{"formula": "ScGeSbO₆", "sg": "P4₂nm", "case": "Sc-site vacancy (V(Sc))", "xc": "r2SCAN with HSE06 band edges", "zero-phonon energy for electron capture at a centre of charge -2 [eV]": 2.07, "Franck–Condon shift for electron capture at charge -2 [eV]": 1.17, "average vibrational quantum for electron capture by a centre of charge -2 [meV]": 58, "lower limit on the Huang–Rhys factor for electron capture by a center of charge -2": 20.1, "classical ΔEb for nonradiative electron capture at charge -2 [eV]": 0.17, "PL peak position for radiative electron capture by the -2 charge state [eV]": 0.90}
{"formula": "BaSi₆ON₈", "sg": "Imm2", "case": "Ba-site vacancy (V(Ba))", "xc": "r2SCAN with HSE06 band edges", "zero-phonon energy for electron capture at a centre of charge -1 [eV]": 3.93, "Franck–Condon shift for electron capture at charge -1 [eV]": 0.92, "average vibrational quantum for electron capture by a centre of charge -1 [meV]": 89, "lower limit on the Huang–Rhys factor for electron capture by a center of charge -1": 10.3, "classical ΔEb for nonradiative electron capture at charge -1 [eV]": 2.46, "PL peak position for radiative electron capture by the -1 charge state [eV]": 3.01}
{"formula": "BiGaTeO₆", "sg": "P312", "case": "Ga antisite on the Bi site (Ga(Bi))", "xc": "r2SCAN with HSE06 band edges", "ZPL (h⁺ capture at q = -1) [eV]": 2.74, "relaxation energy for hole capture in charge state -1 [eV]": 0.98, "mean phonon energy of the q → q + 1 hole-capture transition with q = -1 [meV]": 60, "S (Huang–Rhys, lower bound) for h⁺ capture at q = -1": 16.3, "classical hole capture barrier (q = -1) [eV]": 0.79, "free-to-bound emission peak (radiative hole capture, initial q = -1) [eV]": 1.76}
{"formula": "Ba6SrZr(BO3)6", "sg": "R-3", "case": "Ba vacancy", "xc": "r2SCAN with HSE06 band edges", "remark": "further charges may be stable", "zero-phonon energy for electron capture at a centre of charge -1 [eV]": 3.98, "Franck–Condon shift for electron capture at charge -1 [eV]": 1.20, "average vibrational quantum for electron capture by a centre of charge -1 [meV]": 84, "lower limit on the Huang–Rhys factor for electron capture by a center of charge -1": 14.3, "classical ΔEb for nonradiative electron capture at charge -1 [eV]": 1.62, "PL peak position for radiative electron capture by the -1 charge state [eV]": 2.78}
{"formula": "boron disulfide (BS₂)", "sg": "P2₁/c", "case": "F at the S position (F(S)), 4e site (0.39, 0.74, 0.78)", "xc": "r2SCAN+rVV10 with HSE06 band edges", "ZPL (h⁺ capture at q = -1) [eV]": 1.79, "relaxation energy for hole capture in charge state -1 [eV]": 0.37, "mean phonon energy of the q → q + 1 hole-capture transition with q = -1 [meV]": 53, "classical hole capture barrier (q = -1) [eV]": 1.37, "free-to-bound emission peak (radiative hole capture, initial q = -1) [eV]": 1.42, "300 K emission peak width (FWHM) for capture of a VBM hole by the -1 charge state [eV]": 0.37}
{"formula": "K3VO3S", "sg": "P21/m", "case": "interstitial H", "xc": "r2SCAN with HSE06 band edges", "ZPL (h⁺ capture at q = 0) [eV]": 2.64, "relaxation energy for hole capture in charge state 0 [eV]": 0.99, "mean phonon energy of the q → q + 1 hole-capture transition with q = 0 [meV]": 69, "S (Huang–Rhys, lower bound) for h⁺ capture at q = 0": 14.2, "classical hole capture barrier (q = 0) [eV]": 0.69, "free-to-bound emission peak (radiative hole capture, initial q = 0) [eV]": 1.66}
{"formula": "gallium(III) iodate (Ga(IO₃)₃)", "sg": "P6₃", "case": "N at the O position (N(O)), Wyckoff 6c, x = 0.13, y = 0.55, z = 0.79", "xc": "r2SCAN with HSE06 band edges", "remark": "further charges may be stable", "zero-phonon energy for electron capture at a centre of charge 0 [eV]": 2.71, "Franck–Condon shift for electron capture at charge 0 [eV]": 1.09, "average vibrational quantum for electron capture by a centre of charge 0 [meV]": 47, "lower limit on the Huang–Rhys factor for electron capture by a center of charge 0": 22.9, "classical ΔEb for nonradiative electron capture at charge 0 [eV]": 0.61, "PL peak position for radiative electron capture by the 0 charge state [eV]": 1.62}
{"formula": "cassiterite (stannic oxide)", "case": "K at the Sn position (K(Sn))", "xc": "HSE06", "remark": "further charges may be stable", "ZPL (h⁺ capture at q = -2) [eV]": 1.61, "relaxation energy for hole capture in charge state -2 [eV]": 0.91, "mean phonon energy of the q → q + 1 hole-capture transition with q = -2 [meV]": 33, "classical hole capture barrier (q = -2) [eV]": 0.13, "free-to-bound emission peak (radiative hole capture, initial q = -2) [eV]": 0.70, "300 K emission peak width (FWHM) for capture of a VBM hole by the -2 charge state [eV]": 0.54}
{"formula": "carbon (C)", "sg": "Fd3̄m", "case": "Te at a substitutional site (Te(C))", "xc": "r2SCAN with HSE06 band edges", "ZPL (h⁺ capture at q = +1) [eV]": 3.11, "relaxation energy for hole capture in charge state +1 [eV]": 0.55, "mean phonon energy of the q → q + 1 hole-capture transition with q = +1 [meV]": 90, "S (Huang–Rhys, lower bound) for h⁺ capture at q = +1": 6.1, "classical hole capture barrier (q = +1) [eV]": 2.98, "free-to-bound emission peak (radiative hole capture, initial q = +1) [eV]": 2.56}
{"formula": "Mg2GeO4", "sg": "Pnma", "case": "Mg on Ge's site", "xc": "r2SCAN with HSE06 band edges", "remark": "further charges may be stable", "zero-phonon energy for electron capture at a centre of charge -1 [eV]": 2.26, "Franck–Condon shift for electron capture at charge -1 [eV]": 1.23, "average vibrational quantum for electron capture by a centre of charge -1 [meV]": 60, "lower limit on the Huang–Rhys factor for electron capture by a center of charge -1": 20.3, "classical ΔEb for nonradiative electron capture at charge -1 [eV]": 0.22, "PL peak position for radiative electron capture by the -1 charge state [eV]": 1.04}
{"formula": "2H-barium nickel trioxide", "case": "Cl at the O position (Cl(O))", "xc": "r2SCAN with HSE06 band edges", "remark": "further charges may be stable", "ZPL (h⁺ capture at q = 0) [eV]": 1.97, "relaxation energy for hole capture in charge state 0 [eV]": 0.58, "mean phonon energy of the q → q + 1 hole-capture transition with q = 0 [meV]": 57, "S (Huang–Rhys, lower bound) for h⁺ capture at q = 0": 10.2, "classical hole capture barrier (q = 0) [eV]": 0.83, "free-to-bound emission peak (radiative hole capture, initial q = 0) [eV]": 1.39}
{"formula": "KNaLaNbO₅", "sg": "P4/nmm", "case": "Na-site vacancy (V(Na))", "xc": "r2SCAN with HSE06 band edges", "zero-phonon energy for electron capture at a centre of charge 0 [eV]": 3.77, "Franck–Condon shift for electron capture at charge 0 [eV]": 1.67, "average vibrational quantum for electron capture by a centre of charge 0 [meV]": 50, "lower limit on the Huang–Rhys factor for electron capture by a center of charge 0": 33.6, "classical ΔEb for nonradiative electron capture at charge 0 [eV]": 0.66, "PL peak position for radiative electron capture by the 0 charge state [eV]": 2.10}
{"formula": "SrLa₂S₂F₄", "sg": "I4/mmm", "case": "S antisite on the F site (S(F))", "xc": "r2SCAN with HSE06 band edges", "zero-phonon energy for electron capture at a centre of charge 0 [eV]": 1.48, "Franck–Condon shift for electron capture at charge 0 [eV]": 1.05, "average vibrational quantum for electron capture by a centre of charge 0 [meV]": 31, "lower limit on the Huang–Rhys factor for electron capture by a center of charge 0": 34.1, "classical ΔEb for nonradiative electron capture at charge 0 [eV]": 0.05}
{"formula": "Al₃BC₃", "sg": "P6₃cm", "case": "Co at the Al position (Co(Al)), Wyckoff 6c, x = 0.35, y = 0, z = 0.89", "xc": "r2SCAN with HSE06 band edges", "zero-phonon energy for electron capture at a centre of charge 0 [eV]": 1.73, "Franck–Condon shift for electron capture at charge 0 [eV]": 0.42, "average vibrational quantum for electron capture by a centre of charge 0 [meV]": 76, "classical ΔEb for nonradiative electron capture at charge 0 [eV]": 1.04, "PL peak position for radiative electron capture by the 0 charge state [eV]": 1.31, "photoluminescence linewidth at 300 K for recombination of a conduction-band electron with the defect in charge state 0 [eV]": 0.44}
{"formula": "brookite TiO2", "sg": "Pbca", "case": "Ti vacancy", "xc": "r2SCAN with HSE06 band edges", "zero-phonon energy for electron capture at a centre of charge +1 [eV]": 2.41, "Franck–Condon shift for electron capture at charge +1 [eV]": 1.58, "average vibrational quantum for electron capture by a centre of charge +1 [meV]": 69, "classical ΔEb for nonradiative electron capture at charge +1 [eV]": 0.11}
{"formula": "monoclinic Sr₂CaWO₆", "case": "F at the O position (F(O)), 4e site (0.27, 0.73, 0.45)", "xc": "r2SCAN with HSE06 band edges", "remark": "further charges may be stable", "ZPL (h⁺ capture at q = 0) [eV]": 3.74, "relaxation energy for hole capture in charge state 0 [eV]": 1.10, "mean phonon energy of the q → q + 1 hole-capture transition with q = 0 [meV]": 78, "S (Huang–Rhys, lower bound) for h⁺ capture at q = 0": 14.1, "classical hole capture barrier (q = 0) [eV]": 1.58, "free-to-bound emission peak (radiative hole capture, initial q = 0) [eV]": 2.64}